Computed values

SnPbSi₂S₆ (space group P312) was studied in rVV10, where its softest optical mode frequency at q = 0 (negative if unstable) equals 30.56 cm^-1.